At the rev-vdW-DF2 level, solid W(C8H10NO)2O2 (C8H10NO has SMILES CC(C)([O-])c1ccccn1) (crystalline molecular solid, Pbca phase, Z = 8 per primitive cell) shows an average W–O bond length of 1.854 Å, an average W–N bond length of 2.353 Å, an intermolecular d_min(O···H) of 2.31 Å, a smallest intermolecular H–H separation of 2.11 Å, an intermolecular d_min(C···H) of 2.73 Å and an intermolecular d_min(W···C) of 4.06 Å.